## AgInGeTe4 (I-4)
r2SCAN+rVV10 results
electron effective mass m_n* (density of states): 0.55 m_e
effective conduction band density of states (300 K): 1e+19 cm⁻³
energy difference between the first and second conduction bands: 0.42 eV
hole eff. mass: 0.51 m_e
DOS effective mass m*_DOS (holes): 1.3 m_e
N_v at 300 K: 3.9e+19 cm⁻³